Calculated properties

## hydroxylated α-cristobalite SiO2(101) with 4.9 single silanols per nm², reaction O-Zr(NMe2)3* + H2O → O-Zr(NMe2)2(OH)* + HNMe2 (co-reactant's ligand exchange; following O-H* + Zr(NMe2)4 → O-Zr(NMe2)3* + HNMe2; the grafted Zr is bonded to one O and one OH of the surface), surface cell area 1.63 nm²
RPBE//r2SCAN+rVV10 results
remark: not checked against measurements; the starting surface has a lower form
binding energy before reaction (negative if bound): -0.06 eV
energy change from the separated reactants to the separated products, at the energetically preferred site found: -0.94 eV

## H/Si(110) at a coverage of one H on every top-layer Si atom, etch step (*Si)(*SiH)2SiH + HF(g) → (*SiH)2SiHF + *SiH (HF breaking the Si-Si back bond), 1.25 nm² supercell
HSE06-D3(BJ)//r2SCAN+rVV10 with a ωB97M-V cluster correction results
remark: not checked against measurements
binding energy of the reactant to the surface (negative if bound): -0.10 eV
ΔE_rxn from isolated reactants to product: -0.64 eV